Relaxed structures from a DFT study of O2 adsorbed on Ru(0001) precovered with 9.8 O per nm²

They can include metastable forms and reference structures, such as a clean host or a free molecule. Learned potentials proposed many of the starting structures, and made any amorphous part.

A slab (O12Ru64), relaxed in rev-vdW-DF2 with the first 32 atoms held:
76
Lattice="10.8425 0 0 -5.4212 9.3898 0 0 0 22.5" pbc="T T F"
Ru 0 1.565 6
Ru 2.711 1.565 6
Ru 5.421 1.565 6
Ru 8.132 1.565 6
Ru -1.355 3.912 6
Ru 1.355 3.912 6
Ru 4.066 3.912 6
Ru 6.777 3.912 6
Ru -2.711 6.26 6
Ru 0 6.26 6
Ru 2.711 6.26 6
Ru 5.421 6.26 6
Ru -4.066 8.607 6
Ru -1.355 8.607 6
Ru 1.355 8.607 6
Ru 4.066 8.607 6
Ru 1.355 0.783 8.138
Ru 4.066 0.783 8.138
Ru 6.777 0.783 8.138
Ru 9.487 0.783 8.138
Ru 0 3.13 8.138
Ru 2.711 3.13 8.138
Ru 5.421 3.13 8.138
Ru 8.132 3.13 8.138
Ru -1.355 5.477 8.138
Ru 1.355 5.477 8.138
Ru 4.066 5.477 8.138
Ru 6.777 5.477 8.138
Ru -2.711 7.825 8.138
Ru 0 7.825 8.138
Ru 2.711 7.825 8.138
Ru 5.421 7.825 8.138
Ru 5.415 1.549 10.259
Ru 8.138 1.548 10.263
Ru -0.019 1.557 10.263
Ru 2.725 1.557 10.258
Ru -1.353 3.911 10.264
Ru 1.353 3.933 10.263
Ru 4.052 3.935 10.297
Ru 6.778 3.923 10.261
Ru -2.719 6.253 10.261
Ru 0.018 6.263 10.262
Ru 2.704 6.251 10.266
Ru 5.415 6.263 10.258
Ru -4.092 8.607 10.297
Ru -1.345 8.62 10.259
Ru 1.338 8.617 10.332
Ru 4.07 8.617 10.266
Ru 5.393 3.136 12.349
Ru -2.731 7.846 12.349
Ru 1.34 0.76 12.416
Ru 6.765 0.789 12.433
Ru 0 3.13 12.421
Ru 2.723 3.154 12.416
Ru 8.134 3.207 12.397
Ru -1.421 5.437 12.397
Ru 4.103 5.428 12.442
Ru 6.838 5.442 12.398
Ru -0.011 7.831 12.432
Ru 2.701 7.83 12.44
Ru 5.482 7.818 12.442
Ru 4.081 0.774 12.465
Ru 9.49 0.775 12.466
Ru 1.363 5.478 12.466
O 2.705 1.568 13.63
O 8.104 1.63 13.625
O 5.521 6.202 13.65
O -0.07 6.251 13.625
O 0.006 1.57 13.659
O 5.442 1.663 13.661
O 1.354 3.904 13.659
O 2.743 6.258 13.661
O -1.43 8.54 13.661
O 4.083 8.58 13.661
O -2.706 4.693 13.941
O 8.125 4.703 15.238
